Calculated properties

PBEsol gives a (100) film of Ba2In3Bi2 (about 12 Å thick (on the ordered crystal's own axes), with Sb for the outermost Bi) an electronic DOS in a window of about ±0.2 eV centered on the Fermi energy of 0.493 states/eV per atom.
HSE06 gives the (11-20) face of rhombohedral Ti4Ru (No. 166) (8.8 Å slab) an electronic DOS in a window of about ±0.2 eV centered on the Fermi energy of 0.685 states/eV per atom.
r²SCAN gives the (100) surface of Sc5HfN4 (C2/m) (6.7 Å film) an electronic DOS in a window of about ±0.2 eV centered on the Fermi energy of 0.632 states/eV per atom.
HSE06 gives the (11-20) face of trigonal Y2C (No. 164) (8.9 Å slab) an electronic DOS in a window of about ±0.2 eV centered on the Fermi energy of 0.521 states/eV per atom.
HSE06+D3(BJ) gives an ultrathin sheet of trigonal ordered PdTeSe0.5S0.5 (No. 156) (2 monolayers) an electronic DOS in a window of about ±0.2 eV centered on the Fermi energy of 0.343 states/eV per atom.
HSE06 predicts that the (110) face of tetragonal Mn2GaGe (No. 107) (7.7 Å slab) has an electronic DOS in a window of about ±0.2 eV centered on the Fermi energy of 0.383 states/eV per atom, an electron spin polarization in an energy window around EF of -36.93 % and a highest spin moment of any atom of 4.183 Bohr magnetons.
BEEF-vdW predicts that the (10-10) surface of SrNiCu2Ga4 (R-3m) (5.9 Å film) has an electronic DOS in a window of about ±0.2 eV centered on the Fermi energy of 0.413 states/eV per atom.
vdW-DF predicts that the (10-11) face of rhombohedral Ir2PdSn4 (No. 166) (10.8 Å slab) has an electronic DOS in a window of about ±0.2 eV centered on the Fermi energy of 0.578 states/eV per atom.